Within PBE, KCuH3 in I4/mcm (+1.5% biaxial strain in the (001) plane) is found to have an elastic strain energy of 0.526 meV per atom and a ⟨σ$_{∥}$⟩ (tension positive) of 0.670 GPa.
trigonal titania in P3$_{1}$21 (+2% biaxial strain parallel to (0001)) was studied in PET-OMAD-S+D3(BJ) (machine-learned potential), where its elastic strain energy equals 0.494 meV per atom and its ⟨σ$_{∥}$⟩ (tension positive) equals 0.240 GPa.
gallium(III) arsenide (-0.75% biaxial strain parallel to (110)) was studied in PBE, where its elastic strain energy equals 1.282 meV per atom and its ⟨σ$_{∥}$⟩ (tension positive) equals -1.044 GPa.
NdRh₃C in Pm3̄m ((001) in-plane biaxial strain of +1.5%) was studied in r²SCAN, where its elastic strain energy equals 5.382 meV per atom and its ⟨σ$_{∥}$⟩ (tension positive) equals 3.988 GPa.
tetragonal CoRuMoTi$_{3}$ in P4mm (+1% biaxial strain parallel to (001)) was studied in MACE-MPA-0 (machine-learned potential), where its elastic strain energy equals 3.113 meV per atom and its ⟨σ$_{∥}$⟩ (tension positive) equals 3.397 GPa.
rhombohedral ordered AlP$_{0.5}$As$_{0.5}$ in R3m (-3% biaxial strain parallel to (0001)) was studied in GFN1-xTB (tight binding), where its elastic strain energy equals 18.68 meV per atom and its ⟨σ$_{∥}$⟩ (tension positive) equals -4.864 GPa.
Within PET-OMat-S (machine-learned potential), perovskite-type rubidium niobate in Amm2 (-3% biaxial strain parallel to (001)) is found to have an elastic strain energy of 21.52 meV per atom and a ⟨σ$_{∥}$⟩ (tension positive) of -8.089 GPa.
Within PBE, a free-standing 2D crystal of zirconium(IV) sulfide (uniaxial strain ε$_{xx}$ = +4%, x ∥ shortest lattice vector) is found to have an elastic strain energy of 12.84 meV per atom and a σ$_{2D}$ (uniaxial, tensile positive) of 2.589 N/m.
triclinic SnMg$_{4}$GeSi$_{2}$N$_{8}$ in P1 (uniaxial ε_[001] = +2%, ε$_{⊥}$ = 0) was studied in MACE-MPA-0 (machine-learned potential), where its elastic strain energy equals 3.780 meV per atom and its applied uniaxial stress (σ > 0 for tension) equals 4.834 GPa.
trigonal Ge$_{2}$InSbTe$_{5}$ in P3m1 (under uniaxial strain of -3% in the [1$\bar{1}$00] direction) was studied in rev-vdW-DF2, where its elastic strain energy equals 3.967 meV per atom and its applied uniaxial stress (σ > 0 for tension) equals -1.353 GPa.
Within MACE-MPA-0 (machine-learned potential), rhombohedral NbTiCN in R3m (applied [1$\bar{1}$00]–[0001] shear of +1.12%) is found to have an elastic strain energy of 0.681 meV per atom and a tangential stress of 1.882 GPa.
A free-standing 2D crystal of WSSe (under an in-plane biaxial strain of -2.4%) was studied in Stillinger-Weber (force field), where its elastic strain energy equals 17.05 meV per atom and its average in-plane stress σ$_{2D}$ (+ tensile, − compressive) equals -4.021 N/m.